{"formula": "short-circuited WN(0001)/HfO2(001)/WN(0001) capacitor with a polar Pca2_1 film and W-terminated electrodes", "case": "single-domain slab with 8 cation planes, WN in the NiAs structure strained to fit it, atomically abrupt interfaces, polarization measured from the cubic fluorite structure", "xc": "PBEsol with a finer k-mesh on r2SCAN+rVV10 geometries", "remark": "the same calculation in r2SCAN+rVV10 missed its lab check; the electrode is strained by up to 6.7%; includes any change in the interface's bonding", "change in the electron barrier on polarization switching (pointing away from the electrode minus toward it) [eV]": -0.40}
{"formula": "short-circuited NbN(111)/wz-AlN(0001)/NbN(111) heterostructure with each electrode terminated by its N plane", "case": "8-cation-layer monodomain film, abrupt interfaces, NaCl-type NbN strained to match", "xc": "PBEsol on r2SCAN+rVV10 geometries", "remark": "the same calculation in r2SCAN+rVV10 missed its lab check; an electrode reconstructed; includes any change in the interface's bonding", "change in the electron barrier on polarization switching (pointing away from the electrode minus toward it) [eV]": 0.83}
{"formula": "(0001)-oriented WZ AlN between two shorted SrNbO3(001) electrodes terminated by SrO planes", "case": "8-cation-layer film, SrNbO3 (cubic perovskite) strained to the film lattice, abrupt monodomain model", "xc": "PBEsol on r2SCAN+rVV10 geometries", "remark": "the same calculation in r2SCAN+rVV10 missed its lab check; the electrode is strained by up to 5.7%; an electrode reconstructed; sensitive to spin; includes any change in the interface's bonding", "change in the electron barrier on polarization switching (pointing away from the electrode minus toward it) [eV]": 2.86}
{"formula": "wurtzite GaN(0001) slab between two RhAl(110) contacts held at equal potential", "case": "monodomain ferroelectric 8 cation layers thick, CsCl-type RhAl constrained to its in-plane lattice, abrupt interfaces", "xc": "PBEsol on r2SCAN+rVV10 geometries", "remark": "the same calculation in r2SCAN+rVV10 missed its lab check; the electrode is strained by up to 7.4%; includes any change in the interface's bonding", "change in the electron barrier on polarization switching (pointing away from the electrode minus toward it) [eV]": -0.68}